Computed values

Q: What does r²SCAN-D4//ωB97X-D3(BJ) give for the oxidative addition Ru(CH$_{2}$CHCHCH$_{2}$)(CO)$_{2}$(g) + H$_{2}$(g) → RuH$_{2}$(CH$_{2}$CHCHCH$_{2}$)(CO)$_{2}$(g) (remark: the same calculation in ωB97M-V missed its lab check on transition metals' reaction enthalpies; a species has a lower, rearranged form)?
A: The reaction enthalpy ΔH$_{r}$ (298 K) is -32.3 kJ mol⁻¹.

Task: estimate the HSE06-D3(BJ)//r²SCAN+rVV10 result for the etch step (*Si)2(*SiCl)SiCl + H2O(g) → (*Si)2(*SiCl)Si(OH) + HCl(g) (H2O replacing Cl) on Cl/Si(100)-(2×1) with Cl-Si-Si-Cl dimers (1.18 nm² slab model) (remark: not checked against measurements).
Answer: energy of adsorption before reaction (negative = favourable) -0.31 eV, ΔE$_{rxn}$ with reactants and products at infinite separation 0.24 eV, reaction energy from separated reactants to adsorbed products 0.23 eV and energy required to desorb the volatile reaction product 0.02 eV

Task: estimate the B3LYP-D4/C-PCM result for the cleavage of the SiF$_{2}$-Si backbond by HF$_{2}$⁻ in water on an edge of the H-capped Si10 cage model of Si(100) (explicit solvation by 3 further H2O, 1 mol dm⁻³ etchant, by an associative mechanism) (remark: this method missed its lab check; rough, as its top isn't a saddle).
Answer: free energy difference at 25 °C between the two points that fix the ωB97M-V barrier (upper minus lower) 58.9 kJ mol⁻¹

Task: estimate the HSE06 result for Al on Hf's site next to a vacancy of O in HfZrO4 (Pc) (polar orthorhombic phase, Hf and Zr in alternate (001) planes, charge +2, spin 1/2, on the O site with 2 Hf and 2 Zr at a mean 2.19 Å, about C1 symmetry, nucleus: Hf with 7 O at 2.05 to 2.29 Å, 3.75 Å from the atom with the most spin).
Answer: spin-up minus spin-down electron count in the atom's Voronoi cell -0.001 electrons and d-projected spin magnetization within the atom's PAW sphere -0.001 electrons

Task: estimate the r²SCAN+rVV10 result for tetrakis(dimethylamido)hafnium adsorbed on a full inhibitor layer of butanal (bound by butanal → C4H7O* + H*; 3.8 per nm²), less one molecule per cell, on bare C54-phase TiSi$_{2}$(001) (slab cell with a surface area of 1.57 nm²) (remark: the inhibitors move aside, over an unknown barrier; the slab has a lower form).
Answer: interatomic distance of the closest molecule–inhibitor hydrogen–hydrogen pair 2.19 Å, Hf height of the precursor above the pristine layer's top heavy atom 1.4 Å and adsorbate net charge from Bader analysis 0.00 e

Q: What does RPBE//rev-vdW-DF2 give for *SiHF$_{3}$ → *SiF$_{3}$ + *H on t-WSi$_{2}$(112) (tetragonal phase, Si-terminated)?
A: The transition-state energy relative to the adsorbed reactant is 0.69 eV and the transition-state energy relative to the gas-phase reactant is 0.79 eV.

Task: estimate the transition-state theory on optB88-vdW//r²SCAN+rVV10 result for the reaction C3H9OSi* + H* → C3H10OSi at a full inhibitor layer of (dimethylamino)trimethylsilane (bound by SiMe3(NMe2) + H* → SiC3H9* + C2H7N; 2.0 per nm²) on β-Si$_{3}$N$_{4}$(0001) with surface group densities of 6.0 nm⁻² (OH) and 6.0 nm⁻² (NH) (slab cell with a surface area of 1.50 nm²) (remark: r2SCAN+rVV10 missed its lab check on layers' densities and losses; no saddle was found; the product isn't quite the equation's; the slab has a lower form).
Answer: log10 of the net rate per site in s⁻¹ at 150 °C, ignoring competing reactions -30.7, log10 of the net rate per site in s⁻¹ at 250 °C, ignoring competing reactions -21.1, log10 of the net rate per site in s⁻¹ at 350 °C, ignoring competing reactions -14.7 and log10 of the net rate per site in s⁻¹ at 450 °C, ignoring competing reactions -10.1

Q: What does ωB97M-V//ωB97X-D3(BJ) give for the unimolecular decomposition SnHBr$_{3}$⁻ → Br + SnHBr$_{2}$⁻ in vacuum (remark: not checked against measurements)?
A: The fragmentation energy at 0 K is 1.83 eV.